Computed values

Q: What does GGA-PBE give for monoclinic YScTa$_{2}$O$_{8}$ [P2, No. 3] (+1.6% biaxial strain in the (001) plane, other dimensions held) (remark: doubtful)?
A: The electron effective mass is 2.70 m_0.

Q: What does r²SCAN give for a 2D sheet of ordered AlTe0.25Se0.25S0.5 (remark: doubtful)?
A: The electron effective mass is 0.46 m_0.

Task: estimate the GGA-PBEsol result for alpha-Al$_{2}$O$_{3}$ [R$\bar{3}$c, No. 167] (-3.6% biaxial strain in the (0001) plane).
Answer: electron effective mass 0.40 m_0

Task: estimate the GGA-PBE result for a sheet of CdI2.
Answer: electron effective mass 0.50 m_0